At the PET-OMat-S (machine-learned potential) level, the (001) intermetallic Ba$_{2}$Pb surface in Pnma (film thickness 5.3 Å) shows a surface energy of 0.34 J/m2.

According to MACE-MPA-0 (machine-learned potential), TiVMo$_{2}$N$_{4}$ (titanium vanadium molybdenum nitride) in P3m1 has an energy of formation of -0.83 eV/atom.